hexagonal La2O3, +3% equibiaxial strain in (0001) / GGA-PBE / lowest optical phonon at the zone centre (negative if imaginary): 96.81 cm⁻¹ / mean electronic relative permittivity: 4.802 [experiment: unstrained La2O3 (P-3m1): electronic permittivity 4 (from refractive index squared)]
GaAlP2 (R3m), on the lattice of GaAlAs2 / GGA-PBE / lowest optical phonon at the zone centre (negative if imaginary): 102.5 cm⁻¹
monoclinic MgMnCo2Ag2 (P2_1/m, No. 11) / SevenNet-l3i5 (machine-learned potential) / lowest optical phonon at the zone centre (negative if imaginary): 59.72 cm⁻¹
MgGa2GeN4 (I-4), +1.5% biaxial strain in the (001) plane / GGA-PBEsol / lowest optical phonon at the zone centre (negative if imaginary): 201.4 cm⁻¹
trigonal In3Ga3N4As2 (P3m1, No. 156) / PET-OMAD-S (machine-learned potential) / lowest optical phonon at the zone centre (negative if imaginary): 40.47 cm⁻¹
cubic ScPt3 (Pm-3m, No. 221), lattice fixed to that of YPt3 / GGA-PBEsol / lowest optical phonon at the zone centre (negative if imaginary): 102.2 cm⁻¹
In4Ga2P3As3 (Cm) / PET-OMat-S (machine-learned potential) / lowest optical phonon at the zone centre (negative if imaginary): 45.60 cm⁻¹
Mn2CoAgSb2 (R3m) / PET-OMat-S (machine-learned potential) / lowest optical phonon at the zone centre (negative if imaginary): 70.55 cm⁻¹
trigonal Cs2NaBr3 (P-3m1, No. 164), lattice fixed to that of Cs2NaCl3 / PET-MAD-S 1.6 (machine-learned potential) / lowest optical phonon at the zone centre (negative if imaginary): 53.72 cm⁻¹
MoSi2-type FeAl2 (I4/mmm, No. 139) / GGA-PBEsol / lowest optical phonon at the zone centre (negative if imaginary): 266.5 cm⁻¹
antifluorite Li2O, ε_biax = +3.6% in the (110) plane, all other strains zero / PET-MAD-S 1.6 (machine-learned potential) / lowest optical phonon at the zone centre (negative if imaginary): 369.4 cm⁻¹
monoclinic ordered Si0.5Ge0.5 (Cm, No. 8) / Tersoff (force field) / lowest optical phonon at the zone centre (negative if imaginary): 142.8 cm⁻¹
tetragonal ZrW3O8 (P-4m2, No. 115) / PET-OMat-S (machine-learned potential) (remark: doubtful: it relaxed to a cell whose proportions differ from the given one's by over 8%) / lowest optical phonon at the zone centre (negative if imaginary): 41.67 cm⁻¹
half-Heusler YNiBi (F-43m, No. 216), ε_biax = +3% in the (001) plane, all other strains zero / GGA-PBEsol / lowest optical phonon at the zone centre (negative if imaginary): 130.8 cm⁻¹
thenardite (Na2SO4) / PBE+D3(BJ) / lowest optical phonon at the zone centre (negative if imaginary): 84.98 cm⁻¹ / mean electronic relative permittivity: 2.261 / long-wavelength refractive index (mean over directions): 1.504 [experiment: refractive index 1.48 (thenardite, at 589 nm, mean index)]
TiTaO4 (Cmc21) / SevenNet-0 (machine-learned potential) / lowest optical phonon at the zone centre (negative if imaginary): -42.26 cm⁻¹